DFT results

Q: What does r²SCAN give for a sheet of Pt3SeS5 (remark: doubtful)?
A: The VBM depth below vacuum is 6.6 eV.

Q: What does r²SCAN give for a film, in (110) orientation, of lithium (Li) (about 11 Å thick)?
A: The workfunction is 2.9 eV.

Task: estimate the GGA-PBE result for a V_Zr^0 center (site 3 of 4) in HfZr7N8 in C2/m, monoclinic (32-atom cell).
Answer: electronic density of states near the Fermi level (within about 0.4 eV) 0.281 states/eV per atom

Q: What does SevenNet-0 (machine-learned potential) give for a Mo_Hf center in Hf2Zr2C3N in R-3m, rhombohedral (1 in 8)?
A: The substitution energy E_sub is 2.9 eV.

Q: What does rev-vdW-DF2 give for a 2D slab of r-boron nitride (1 layer)?
A: The VBM depth below vacuum is 6.0 eV.

Task: estimate the PET-OMat-S+D3(BJ) (machine-learned potential) result for WMoSSe3 in Pmn2_1, orthorhombic.
Answer: bulk modulus K 56 GPa

Task: estimate the GGA-PBE result for the (10-10) surface of Sc2GaN3 in P-3m1 (10.8 Å film).
Answer: VBM depth below vacuum 4.3 eV

Q: What does GGA-PBE give for TiRuO4 in Cmmm, orthorhombic?
A: The volume is 11 A^3/atom.